First-principles data

Rb2Mn3Se4 (space group Ibam), neutral Rb interstitial, 36-atom cell by HLE16 (remark: not the ground state) → total spin moment per cell 59 Bohr magnetons, largest on-site spin moment 4.557 Bohr magnetons
Cl₆K₃Y (space group R3̄, no. 148), point defect Se(Cl), substituted fraction x = 1/24 by PBEsol → total spin moment per cell 1 Bohr magnetons, largest on-site spin moment 0.650 Bohr magnetons
fcc Ni, point defect As(Ni), substituted fraction x = 1/27 by PBEsol (remark: doubtful) → total spin moment per cell 14.37 Bohr magnetons
HfO₈Ti₂V (space group Cm, no. 8), point defect Va(O)⁰ (site 3 of 8), supercell of 36 atoms by PBEsol → total spin moment per cell 5 Bohr magnetons, largest on-site spin moment 1.151 Bohr magnetons
Cl₆LuNa₃ (space group R3̄, no. 148), point defect Clᵢ⁰, supercell of 30 atoms by r²SCAN50 → total spin moment per cell 1 Bohr magnetons, largest on-site spin moment 0.416 Bohr magnetons
Ba₃Nb₂O₉Sr (space group P3̄m1, no. 164), point defect Cl(O) (6-fold site), substituted fraction x = 1/18 by optB88-vdW (remark: doubtful) → total spin moment per cell 0.366 Bohr magnetons, largest on-site spin moment 0.106 Bohr magnetons
In₂MnS₆Zr₂ (space group C2/m, no. 12), point defect Zn(In), substituted fraction x = 1/6 by LDA (remark: not the ground state) → total spin moment per cell 14.06 Bohr magnetons, largest on-site spin moment 4.199 Bohr magnetons
wurtzite TeZn, point defect Fe(Zn), substituted fraction x = 1/18 by SOGGA11 → total spin moment per cell 4 Bohr magnetons, largest on-site spin moment 3.225 Bohr magnetons
scheelite-type O₄SrW, point defect Hf(W), with 12.5% hafnium by PBEsol → total spin moment per cell 2 Bohr magnetons, largest on-site spin moment 0.344 Bohr magnetons
Hf3TiO8 (space group P-43m), N substituting for O (3-fold site), 1 in 16 by r2SCAN → total spin moment per cell 0.999 Bohr magnetons, largest on-site spin moment 0.534 Bohr magnetons
Mg₂MnO₆Pb (space group R3, no. 146), point defect Sb(Mg) (site 1 of 2), substituted fraction x = 1/8 by r²SCAN+rVV10 (remark: doubtful: the moment doesn't fit the electron count, so bands are partly filled on this k-mesh) → total spin moment per cell 12.77 Bohr magnetons, largest on-site spin moment 2.909 Bohr magnetons
ClRb (space group R3m, no. 160), point defect S(Cl) (site 2 of 2), with 25% sulfur by r2SCAN → total spin moment per cell 1 Bohr magnetons
AlO₃Sc perovskite (space group Pnma, no. 62), point defect Mn(Al), substituted fraction x = 1/8 by r2SCAN → total spin moment per cell 4 Bohr magnetons, largest on-site spin moment 3.371 Bohr magnetons
BaHf₂O₆Pb (space group Amm2, no. 38), point defect Sb(Pb), substituted fraction x = 1/4 by PBEsol → total spin moment per cell 1 Bohr magnetons, largest on-site spin moment 0.165 Bohr magnetons
Ge₃O₈Sn (space group Cmmm, no. 65), point defect P(O) (site 1 of 3), substituted fraction x = 1/16 by r2SCAN → total spin moment per cell 0.987 Bohr magnetons, largest on-site spin moment 0.210 Bohr magnetons
ZnInAlTe4 (space group I-4), Pb substituting for Al, 1 in 5 by GAM → total spin moment per cell 0.997 Bohr magnetons, largest on-site spin moment 0.100 Bohr magnetons
Ca2SnO4 (space group Pbam), Mn substituting for Sn, 1 in 8 by AM05 → total spin moment per cell 3 Bohr magnetons, largest on-site spin moment 2.736 Bohr magnetons
BaLaNO (space group Pmc2₁, no. 26), point defect Vac(La)⁰, supercell of 32 atoms by r²SCAN+D4 → total spin moment per cell 3 Bohr magnetons, largest on-site spin moment 0.645 Bohr magnetons
MgNi₄O₈ (space group R3̄m, no. 166), point defect Vac(Ni)⁰ (site 2 of 2), supercell of 26 atoms by PBEsol (remark: doubtful: the moment doesn't fit the electron count, so bands are partly filled on this k-mesh) → total spin moment per cell 3.274 Bohr magnetons, largest on-site spin moment 1.253 Bohr magnetons
MgZn6Se5Te2 (space group R3m), Sb substituting for Zn (site 2 of 6), 1 in 18 by r²SCAN+rVV10 → total spin moment per cell 1 Bohr magnetons, largest on-site spin moment 0.353 Bohr magnetons
CdMg₃Se₆Zn₂ (space group Cm, no. 8), point defect P(Se) (site 2 of 6), substituted fraction x = 1/18 by DD-RSH-CAM → total spin moment per cell 1 Bohr magnetons, largest on-site spin moment 0.302 Bohr magnetons
KTaO3 (space group Pm-3m), Al substituting for Ta, 1 in 8 by GAM → total spin moment per cell 2 Bohr magnetons, largest on-site spin moment 0.203 Bohr magnetons
Ga₂SSe (space group R3̄m, no. 166), point defect Ga(S)⁰, supercell of 32 atoms by rVV10 (remark: doubtful: the moment doesn't fit the electron count, so bands are partly filled on this k-mesh) → total spin moment per cell 0.704 Bohr magnetons, largest on-site spin moment 0.120 Bohr magnetons
YInGeS4 (space group P21), Cl substituting for S (site 1 of 4), 1 in 16 by BLYP → total spin moment per cell 1 Bohr magnetons, largest on-site spin moment 0.308 Bohr magnetons